Calculated properties

## gas-phase reaction [GaMe2(OAc)]2 → 2 GaMe2(OAc)
PBE0-D3(BJ) results
remark: not checked against measurements
ΔH_diss(298 K): 76.7 kJ mol⁻¹
molar reaction entropy Δ_rS_m at 298 K and 1 bar: 196 J/(mol K)

## gas-phase reaction [B(SiH3)3]2 → 2 B(SiH3)3
r2SCAN-D4//PBE0-D3(BJ) results
remark: not checked against measurements
ΔH_diss(298 K): 232.5 kJ mol⁻¹

## the gas-phase reaction [AlH2(OtBu)]2 → 2 AlH2(OtBu)
PBE0-D3(BJ) results
remark: not checked against measurements
ΔH_diss(298 K): 262.0 kJ mol⁻¹
molar reaction entropy Δ_rS_m at 298 K and 1 bar: 221 J/(mol K)

## gas-phase reaction [Y(OtBu)3]2 → 2 Y(OtBu)3
ωB97M-V//PBE0-D3(BJ) results
remark: not checked against measurements
ΔH_diss(298 K): 302.6 kJ mol⁻¹
ΔG_rxn at 298 K and 1 bar: 221 kJ mol⁻¹
ΔG_rxn at 500 K and 1 bar: 163 kJ mol⁻¹
ΔG_rxn at 700 K and 1 bar: 106 kJ mol⁻¹

## gas-phase reaction [Li(OEt)]2 → 2 Li(OEt)
ωB97M(2)//PBE0-D3(BJ) results
remark: not checked against measurements
ΔH_diss(298 K): 236.8 kJ mol⁻¹

## gas-phase reaction Al2I6 → 2 AlI3
r2SCAN+rVV10//PBE0-D3(BJ) results
remark: not checked against measurements
dissociation enthalpy ΔH_diss at 298 K: 103.4 kJ mol⁻¹

## gas-phase reaction [Mg(tBu)2]2 → 2 Mg(tBu)2
r2SCAN-D4//PBE0-D3(BJ) results
remark: not checked against measurements
ΔH_diss(298 K): 130.7 kJ mol⁻¹

## the gas-phase reaction Zr2Cl8 → 2 ZrCl4
r2SCAN+rVV10//PBE0-D3(BJ) results
remark: not checked against measurements
dissociation enthalpy ΔH_diss at 298 K: 40.0 kJ mol⁻¹

## gas-phase reaction [Al(iBu)3]2 → 2 Al(iBu)3
PBE0-D3(BJ) results
ΔH_diss(298 K): 78.0 kJ mol⁻¹
molar reaction entropy Δ_rS_m at 298 K and 1 bar: 222 J/(mol K)

## gas-phase reaction [LuEt3]2 → 2 LuEt3
PBE0-D3(BJ) results
remark: not checked against measurements
ΔH_diss(298 K): 220.1 kJ mol⁻¹
molar reaction entropy Δ_rS_m at 298 K and 1 bar: 186 J/(mol K)

## gas-phase reaction [BH2Br]2 → 2 BH2Br
CCSD(T)//PBE0-D3(BJ) results
remark: not checked against measurements
ΔH_diss(298 K): 88.7 kJ mol⁻¹

## gas-phase reaction [Zn(NCO)2]2 → 2 Zn(NCO)2
CCSD(T)//PBE0-D3(BJ) results
remark: not checked against measurements
ΔH_diss(298 K): 123.6 kJ mol⁻¹

## gas-phase reaction [Zn(SH)2]2 → 2 Zn(SH)2
ωB97M(2)//PBE0-D3(BJ) results
remark: not checked against measurements
ΔH_diss(298 K): 101.5 kJ mol⁻¹

## gas-phase reaction [GaH2Et]2 → 2 GaH2Et
ωB97M(2)//PBE0-D3(BJ) results
remark: not checked against measurements
ΔH_diss(298 K): 105.8 kJ mol⁻¹

## the gas-phase reaction [AlH2(NMe2)]2 → 2 AlH2(NMe2)
PBE0-D3(BJ) results
remark: not checked against measurements
ΔH_diss(298 K): 230.1 kJ mol⁻¹
molar reaction entropy Δ_rS_m at 298 K and 1 bar: 191 J/(mol K)

## gas-phase reaction [AlH2(NH2)]2 → 2 AlH2(NH2)
ωB97M(2)//PBE0-D3(BJ) results
remark: not checked against measurements
ΔH_diss(298 K): 233.6 kJ mol⁻¹